formula; case; functional; remark; result
adsorbate-free Si(001)-2×1 with SB steps in the rebonded configuration; reaction GeH4(g) → GeH3* + H* (dissociative adsorption) at two neighbouring rebonded atoms at a step's foot (bare Si and bare Si), surface cell area 4.73 nm²; transition-state theory on RPBE//r2SCAN+rVV10; "r2SCAN+rVV10 missed its lab check on barriers; the steps were kept buckled, though a level form with spins is lower in some methods"; "log10 of the rate of crossing the barrier in s⁻¹ (from the gas at 1 Torr, per free site, 400 °C) 1.8; log10 of the rate of crossing the barrier in s⁻¹ (from the gas at 1 Torr, per free site, 600 °C) 2.0; log10 of the rate of crossing the barrier in s⁻¹ (from the gas at 1 Torr, per free site, 800 °C) 2.2; log10 of the rate of crossing the barrier in s⁻¹ (from the gas at 1 Torr, per free site, 1000 °C) 2.4"
α-cristobalite SiO2(101) with 4.9 ≡Si-OH per nm² (one OH per surface Si bearing it); etch step (*O)3SiF + CH2F2(g) → (*O)2SiF2 + *OCH2F (CH2F2 breaking the Si-O back bond), surface unit cell of 1.63 nm²; transition-state theory on ωB97M-V//r2SCAN+rVV10 with a CCSD(T) cluster correction; r2SCAN+rVV10 missed its lab check on barriers; "log10 of the rate of crossing the barrier in s⁻¹ (from the gas at 1 Torr, per free site, 25 °C) -41.5; log10 of the rate of crossing the barrier in s⁻¹ (from the gas at 1 Torr, per free site, 250 °C) -23.1; log10 of the rate of crossing the barrier in s⁻¹ (from the gas at 1 Torr, per free site, 600 °C) -13.0; log10 of the rate constant of crossing the barrier in s⁻¹ (from the adsorbed state, 25 °C) -36.7; log10 of the rate constant of crossing the barrier in s⁻¹ (from the adsorbed state, 250 °C) -16.0; log10 of the rate constant of crossing the barrier in s⁻¹ (from the adsorbed state, 600 °C) -4.9"
Si0.5Ge0.5(100)-(2×1), with one Cl on each dimer atom; "etch step (*Ge)(*Si)GeCl2 + HCl(g) → (*Si)GeCl3 + *GeH (HCl breaking the Ge-Ge back bond; once the site has reacted with 1 HCl), at the Ge that starts bonded to Cl at 2.17, Cl at 2.18, Si at 2.41 and Ge at 2.45 Å, whose 2.45 Å bond breaks, 1.22 nm² cell"; transition-state theory on HSE06-D3(BJ)//r2SCAN+rVV10 with a ωB97M-V cluster correction; "r2SCAN+rVV10 missed its lab check on barriers; includes the strain of a crowded layer; one random arrangement of the alloy"; "log10 of the rate of crossing the barrier in s⁻¹ (from the gas at 1 Torr, per free site, 25 °C) -31.2; log10 of the rate of crossing the barrier in s⁻¹ (from the gas at 1 Torr, per free site, 250 °C) -16.7; log10 of the rate of crossing the barrier in s⁻¹ (from the gas at 1 Torr, per free site, 600 °C) -8.9; log10 of the rate constant of crossing the barrier in s⁻¹ (from the adsorbed state, 25 °C) -25.1; log10 of the rate constant of crossing the barrier in s⁻¹ (from the adsorbed state, 250 °C) -9.6"